With r2SCAN, we obtain for rhombohedral Ir<sub>3</sub>Zn<sub>2</sub> (R-3m) a ΔE<sub>f</sub> of -0.14 eV/atom.
Calculations on rhombohedral Ag<sub>2</sub>Zn<sub>5</sub> (R-3m) with r2SCAN yield a volume of 15.0 Å³/atom.